Simulation summary

When Ti4CoAl7 in Pmmm, no. 47 is calculated with PBE (remark: not the ground state), the cell length a is 3.893 Å, the b is 3.981 Å and the cell parameter along the c axis is 11.94 Å. When Ag in Fm-3m, no. 225 is calculated with PBEsol, the cell length a is 4.052 Å, the density is 10.77 g/cm^3, the mean nearest-neighbour (NN) spacing is 2.865 Å and the smallest interatomic separation is 2.865 Å. When it is measured, a = 4.089 Å (fcc, 293 K) and the density is 10.5 g/cm³ (pure).